{"formula": "anatase (titania)", "case": "V_{O}–Hᵢ pair, orthorhombic C_2v center, charge q = +1", "xc": "r²SCAN", "remark": "the H fills the vacancy", "mean distance from H to 3 Ti neighbours (for the defect's H, 72-site cell, one k-point) [Å]": 2.045, "net spin moment [μB]": 0}